DFT results

* RuTi (space group No. 221), Hf diffusion by exchange with a vacancy, starting from Hf_Ru + V_Ru, lowest-energy pair with Hf moved to the Ti site: optB86b-vdW on r2SCAN geometries (remark: not checked against measurements; a structure wasn't relaxed in its final electronic state; an upper bound; activation energies built on it missed their lab check) migration barrier (in all three dimensions) 4.35 eV, top of the highest hop in which the guest moves (above the lowest guest-vacancy pair) 1.67 eV
* TaSi2 (tantalum disilicide) (space group No. 180), Re diffusion by exchange with a vacancy, Ta-site substitutional–vacancy pair, vacancy also on the Ta site: RPBE on r2SCAN geometries (remark: not checked against measurements; an upper bound; activation energies built on it missed their lab check) migration barrier (along [001]) 5.53 eV, upper bound on the migration barrier (in all three dimensions) 5.71 eV, top of the highest hop in which the guest moves (above the lowest guest-vacancy pair) 5.26 eV
* diffusion of the pair of substitutional Ti and a vacancy on Cu sites in bulk θ-CuAl2: DFT (PBEsol) (remark: not checked against measurements; the defect's lowest form includes an antisite, and might come apart; a path might leave an antisite behind) migration barrier 0.84 eV
* ZrSiO4 (space group I41/amd), Pt migration by the interstitial mechanism, path: the lowest for long-range travel along one line, charge 0: DFT (r2SCAN) (remark: not checked against measurements) migration barrier 0.76 eV
* diffusion of the Si vacancy along the coincidence interface of Si-terminated CoSi2(111) with N-terminated wurtzite AlN(000-1), 9:13 coincidence cell, rotation angle 13.9°, AlN strained by 0.7% and 0.7%: RPBE (remark: the same calculation in r2SCAN missed its lab check; an idealized interface) migration barrier (along [-101]) 1.70 eV, migration barrier (along [1-21]) 1.70 eV, migration barrier in the easiest direction minus the bulk's 0.06 eV, migration barrier in the easiest direction minus the bulk's, plus the segregation energy -1.73 eV
* Al3Sc (scandium trialuminide) (space group No. 221), Re diffusion by exchange with a vacancy, Al-site substitutional–vacancy pair, vacancy also on the Al site: DFT (r2SCAN) (remark: not checked against measurements; activation energies built on it missed their lab check) migration barrier (in all three dimensions) 2.55 eV, top of the highest hop in which the guest moves (above the lowest guest-vacancy pair) 2.55 eV
* diffusion of the interstitial B along the coincidence interface of tetragonal MoSi2(110) with Ta-terminated WC-type TaN(0001), 4:9 coincidence cell, rotation angle 0.1°, TaN strained by 2.8% and 2.5%: DFT (PBEsol) (remark: the same calculation in r2SCAN missed its lab check; an idealized interface) migration barrier (along [-111]) 1.82 eV, migration barrier (in the plane, perpendicular to [-111]) 2.32 eV, migration barrier in the easiest direction minus the bulk's -0.12 eV, migration barrier in the easiest direction minus the bulk's, plus the segregation energy -1.92 eV
* argutite (germanium dioxide), diffusion of interstitial Pd, path: the lowest for long-range travel along one line, charge +2: hybrid DFT (HSE06) (remark: not checked against measurements) migration barrier 0.91 eV, migration volume (positive if pressure raises the barrier) 0.7 Å³, slope of the migration barrier with tensile biaxial strain in the (001) plane -52 meV/%, slope of the migration barrier with tensile strain under uniaxial stress along [100] -14 meV/%